Calculated properties

Formula, Space group, Method, Remark, Top optical phonon [cm⁻¹]
BaAg2SnTeS3, P1, r2SCAN+rVV10, without LO-TO splitting, 347
α-ThCl4, -, r2SCAN+rVV10, without LO-TO splitting, 299
Ag6V2O5(AsO4)2, C2/c, DFT (r2SCAN), without LO-TO splitting, 904
Li8Bi2PdO10, C2/m, DFT (r2SCAN), without LO-TO splitting, 648